DFT results

We ran DFT-PBE on MgCd2ZnTe4 in I-4 and found that its ΔH_f is -0.56 eV atom⁻¹. We ran HSEsol on the (101̄0) face of beta-Sn₃N₄ (7.6 Å film) and found that its theoretical E_g (direct) is 0.866 eV. When bulk Sn3N4 (γ, spinel, Fd-3m) is measured, the band gap is 1.55 eV. When the (010) face of CGeSi₄ in Imm2 (3.6 Å film) is calculated with DFT-PBE (remark: doubtful: it includes the strain energy of another functional's geometry), the γ_surf is 0.84 J m⁻². We ran DFT (LDA) on the (0001) face of beta-Ge₃N₄ (7.7 Å film) and found that its theoretical band gap is 0.70 eV. When NbW₂Si₆ in C2/m is calculated with PET-MAD-S 1.6 (machine-learned potential), the volume per atom is 13.7 Å3/atom. When a neutral Zn-site vacancy (V_{Zn}) (next to 4 Te) in ordered ZnSe₀.₂₅Te₀.₇₅ in P4̄m2 (32-atom cell, from the pure elements) is calculated with DFT (LDA) (remark: doubtful: it includes the strain energy of another functional's geometry), the formation energy E_f is 1.95 eV. When ordered BaSnHf₀.₅Zr₁.₅O₆ in Cm is calculated with DFT-PBE, the E_mix (ref. BaSnZr₂O₆ and BaSnHf₂O₆, both Pmm2) is 0.187 meV/atom. When a neutral S-on-Cu antisite in CuCrS2 in R3m (28-atom cell) is calculated with DFT (LDA), the total spin magnetic moment of the cell is 20 Bohr magnetons and the maximum local spin moment is 3.070 Bohr magnetons. We ran DFT-PBEsol on NaLi₃AgCl₃Br₂ in Imm2 and found that its mean nearest-neighbour (NN) distance of lithium for a coordination number of 6 is 2.691 Å. When a neutral Nb-site vacancy (V_{Nb}) (site 4 of 4) in Ta₂Nb₄AsP₅ in Cm (36-atom cell, from the pure elements) is calculated with DFT-PBEsol (remark: doubtful), the formation energy E_f is 4.19 eV. We ran PET-OMat-S (machine-learned potential) on the (100) face of ordered Ga₀.₅Al₀.₅P in P4̄m2 (13.6 Å film) and found that its γ_surf is 0.82 J m⁻². We ran PBE+D3(BJ) on ordered BiAl₀.₅Ga₀.₅O₃ in R3 and found that its volume per atom is 11.6 Å3/atom.